trigonal B₈NAs₄Sb₃ (space group P3m1) / DFT-LDA / density of states within about 0.4 eV of the Fermi level: 0.070 states/eV per atom
HfSnSe4 (space group P-4m2), at 2 GPa / DFT (PBEsol) / volume: 24 Å³/atom
SrPbO2 (space group Pma2) / DFT (PBE) / calculated band gap: 1.2 eV
monoclinic ordered CdSe₀.₂₅Te₀.₇₅ (space group Cm), -2.4% (100) biaxial strain / DFT (PBE) / volume: 33 Å³/atom